First-principles data

According to r2SCAN meta-GGA, Ru in P63/mmc (in shear on (10-11) along [-12-10], other stresses relaxed) (remark: past the first instability in r2SCAN) has a min. Ru-Ru distance at max. stress (neighbors defined at zero strain) of 2.55 Å and a maximum Ru-Ru distance at maximum stress among pairs that are neighbors at zero strain of 2.97 Å.